r2SCAN+rVV10 gives the reaction O-H* + O-Zr(NMe2)3* → (O)2Zr(NMe2)2* + HNMe2 (later ligand exchange; following O-H* + Zr(NMe2)4 → O-Zr(NMe2)3* + HNMe2; the grafted Zr is bonded to two O of the surface) on hydroxylated monoclinic ZrO2(-111), with 4.5 bridging OH per nm² (1.33 nm² cell) a d(H–N) at the TS (bond formed) of 1.35 Å, a d(O–H) at the TS (bond cleaved) of 1.18 Å, a transition-state interatomic distance of the Zr–N bond broken in the reaction, smaller of two values of 2.24 Å, a TS bond length of the longer of the two Zr–N bonds that are cleaved of 3.28 Å and a lower bound on the magnitude of the imaginary frequency at the transition state of 881 cm^-1.
r2SCAN+rVV10 predicts that the reaction O-H* + SiH(NMe2)3 → O-SiH(NMe2)2* + HNMe2 (first ligand exchange) on α-cristobalite SiO₂(101) with single silanols (one OH per surface Si) at 4.9 per nm² (1.63 nm² cell) has a d(H–N) at the TS (bond formed) of 1.03 Å, a d(Si–O) at the TS (bond formed) of 2.33 Å, a d(O–H) at the TS (bond cleaved) of 2.01 Å, a d(Si–N) at the TS (bond cleaved) of 1.90 Å and a lower bound on the magnitude of the imaginary frequency at the transition state of 96 cm^-1.
r2SCAN+rVV10 predicts that the reaction O-H* + O-Sn(NMe2)3* → (O)2Sn(NMe2)2* + HNMe2 (later ligand exchange; following O-H* + Sn(NMe2)4 → O-Sn(NMe2)3* + HNMe2; the grafted Sn is bonded to two O of the surface) on amorphous InGaZnO₄ with 6.9 OH/nm² (1.16 nm² cell) (remark: one patch of a glass that a learned potential made) has a d(H–N) at the TS (bond formed) of 1.29 Å, a d(O–H) at the TS (bond cleaved) of 1.23 Å, a d(Sn–N) at the TS (bond cleaved) of 2.21 Å and a lower bound on the magnitude of the imaginary frequency at the transition state of 730 cm^-1.
r2SCAN+rVV10 predicts that the reaction N-H* + Hf(NMe2)4 → N-Hf(NMe2)3* + HNMe2 (Hf(NMe2)4 = tetrakis(dimethylamido)hafnium) on AlN(0001) with 3/4 ML NH₂ and 1/4 ML NH₃ on the top-layer Al atoms (1.00 nm² cell) (remark: crowded by its periodic images; the polar slab has an unscreened field) has a d_TS(H–N) of the bond formed in the reaction of 1.22 Å, a d_TS(Hf–N) of the bond formed in the reaction of 2.54 Å, a d_TS(N–H) of the bond cleaved in the reaction of 1.39 Å, a d_TS(Hf–N) of the bond cleaved in the reaction of 2.23 Å, a lower bound on ν_imag of the transition state of 575 cm^-1 and a zero-point energy correction to the transition-state energy relative to the separated reactants of 0.01 eV.
r2SCAN+rVV10 predicts that the reaction Si-H* + SiMe3(NMe2) → Si-SiMe3* + HNMe2 (ligand exchange on a hydrogen-ended surface) on (2×1)-reconstructed Si₀.₅Ge₀.₅(100) surface with each dimer atom capped by a single hydrogen atom (1.22 nm² cell) (remark: one random arrangement of the alloy) has a d(H–N) at the TS (bond formed) of 1.02 Å, a d(Si–Si) at the TS (bond formed) of 2.58 Å, a d(Si–H) at the TS (bond cleaved) of 2.60 Å, a d(Si–N) at the TS (bond cleaved) of 2.30 Å and a lower bound on the magnitude of the imaginary frequency at the transition state of 69 cm^-1.
r2SCAN+rVV10 predicts that the reaction O-H* + SiMe3(NEt2) → O-SiMe3* + HNEt2 (SiMe3(NEt2) = (diethylamino)trimethylsilane) on amorphous HfO2 with 6.7 OH per nm² (1.19 nm² cell) (remark: one patch of a glass that a learned potential made; the saddle covers only part of the step) has a d_TS(H–N) of the bond formed in the reaction of 1.03 Å, a d_TS(Si–O) of the bond formed in the reaction of 2.19 Å, a d_TS(O–H) of the bond cleaved in the reaction of 2.21 Å, a d_TS(Si–N) of the bond cleaved in the reaction of 1.95 Å, a lower bound on ν_imag of the transition state of 76 cm^-1 and a zero-point energy correction to the transition-state energy relative to the separated reactants of 0.17 eV.
r2SCAN+rVV10 predicts that the reaction Si-H* + SiMe3(NMe2) → Si-SiMe3* + HNMe2 (ligand exchange on a hydrogen-ended surface) on H-saturated Si(100)-(2×1) dimer surface, one H per dimer atom (1.18 nm² cell) has a d(H–N) at the TS (bond formed) of 1.02 Å, a d(Si–Si) at the TS (bond formed) of 2.80 Å, a d(Si–H) at the TS (bond cleaved) of 2.42 Å, a d(Si–N) at the TS (bond cleaved) of 2.07 Å and a lower bound on the magnitude of the imaginary frequency at the transition state of 72 cm^-1.
r2SCAN+rVV10 predicts that the reaction N-H* + SiH2(NEt2)2 → N-SiH2(NEt2)* + HNEt2 (SiH2(NEt2)2 = bis(diethylamino)silane) on a-Si₃N₄ slab terminated by NH₂ (4.3 nm⁻²) and NH (4.3 nm⁻²) (2.33 nm² cell) (remark: one patch of a glass that a learned potential made; the slab has a lower form) has a d_TS(H–N) of the bond formed in the reaction of 1.34 Å, a d_TS(Si–N) of the bond formed in the reaction of 1.91 Å, a d_TS(N–H) of the bond cleaved in the reaction of 1.31 Å, a d_TS(Si–N) of the bond cleaved in the reaction of 1.91 Å, a lower bound on ν_imag of the transition state of 1369 cm^-1 and a zero-point energy correction to the transition-state energy relative to the separated reactants of -0.03 eV.
r2SCAN+rVV10 predicts that the reaction Ru(EtCp)2 → C14H17Ru* + H* (by C-H scission, with the H going to the surface's N; Ru(EtCp)2 = bis(ethylcyclopentadienyl)ruthenium) on bare TiN(100) (1.16 nm² cell) (remark: crowded by its periodic images) has a d_TS(H–N) of the bond formed in the reaction of 1.26 Å, a d_TS(C–H) of the bond cleaved in the reaction of 1.49 Å and a lower bound on ν_imag of the transition state of 1206 cm^-1.
r2SCAN+rVV10 predicts that the reaction Ge-H* + Hf(NMe2)4 → Ge-Hf(NMe2)3* + HNMe2 (ligand exchange on a hydrogen-ended surface) on Ge(111), with one H on each top Ge atom (1.25 nm² cell) has a d(H–N) at the TS (bond formed) of 1.47 Å, a d(Hf–Ge) at the TS (bond formed) of 4.76 Å, a d(Ge–H) at the TS (bond cleaved) of 1.75 Å, a d(Hf–N) at the TS (bond cleaved) of 2.14 Å and a lower bound on the magnitude of the imaginary frequency at the transition state of 760 cm^-1.
r2SCAN+rVV10 predicts that the reaction O-H* + SiMe3(NMe2) → O-SiMe3* + HNMe2 (first ligand exchange) on hydroxylated anatase-phase TiO₂ (001), terminal OH site density 4.7 per nm² (1.28 nm² cell) (remark: the saddle covers only a later part of the step) has a d(H–N) at the TS (bond formed) of 1.02 Å, a d(Si–O) at the TS (bond formed) of 1.95 Å, a d(O–H) at the TS (bond cleaved) of 2.74 Å, a d(Si–N) at the TS (bond cleaved) of 2.10 Å and a lower bound on the magnitude of the imaginary frequency at the transition state of 84 cm^-1.
r2SCAN+rVV10 gives the reaction NMe2* + H* → HNMe2 (ligand's removal by adsorbed hydrogen; following HNMe2 → NMe2* + H*) on clean Mo(110) (1.12 nm² cell) a d(H–N) at the TS (bond formed) of 1.36 Å, a TS bond length r(H–Mo), shortest of 3 bonds broken in the reaction of 1.87 Å, a length of the longest of 3 scissile H–Mo bonds in the TS geometry of 4.45 Å, a transition-state interatomic distance of the N–Mo bond broken in the reaction, smaller of two values of 2.27 Å, a TS bond length of the longer of the two N–Mo bonds that are cleaved of 2.44 Å and a lower bound on the magnitude of the imaginary frequency at the transition state of 1309 cm^-1.